[HSE06] monoclinic ScRh4In3 (space group C2/m, no. 12): average DOS within approximately ±0.4 eV of the Fermi level = 0.325 states/eV per atom
[PET-OMat-S (machine-learned potential)] Ag9In2Bi (space group P4/mmm), neutral C interstitial, 24-atom cell, from the pure elements: formation enthalpy = 3.73 eV
[HSE06] trigonal MgRh3In2 (space group P-3m1, no. 164): average DOS within approximately ±0.2 eV of the Fermi level = 0.198 states/eV per atom
[r2SCAN] cubic Sr2LaFeO6 (space group Fm-3m, no. 225) (remark: not the ground state): magnetization M = 0.30 μB/atom
[LDA] Ca2Zn2In (space group P4/mbm), Ag substituting for In, 1 in 6: average DOS within approximately ±0.4 eV of the Fermi level = 0.614 states/eV per atom
[HSE06] B11 TiAu (space group P4/nmm) (remark: doubtful: it includes the strain energy of another functional's geometry): formation energy from the elements = -0.44 eV atom⁻¹
[HSE06] monoclinic YC (010) (space group C2/m, no. 12), 3.5 Å film: average DOS within approximately ±0.2 eV of the Fermi level = 0.618 states/eV per atom
[HSE06] rhombohedral ordered Mg0.25Hg0.25Zn0.5Te (space group R3m, no. 160): calculated largest energy gap near the Fermi level = 1.337 eV, calculated E_gap (HOMO-LUMO) = 1.337 eV
[PBEsol] tetragonal TiPd3 (space group I4/mmm, no. 139): average DOS within approximately ±0.4 eV of the Fermi level = 0.645 states/eV per atom
[r2SCAN+rVV10] monoclinic Ba2SrPbSe4 (space group P2/m, no. 10), neutral Sr-on-Ba antisite defect (SrBa) (site 1 of 2), 32-atom cell: calculated largest energy gap near the Fermi level = 2.543 eV, calculated E_gap (HOMO-LUMO) = 2.543 eV
[vdW-DF-cx] tetragonal NiAl8 (space group I4/mmm, no. 139): average DOS within approximately ±0.4 eV of the Fermi level = 0.425 states/eV per atom
[HSE06] monoclinic FePt3Ga (100) (space group C2/c, no. 15), 8.7 Å film: magnetization M = 0.83 μB/atom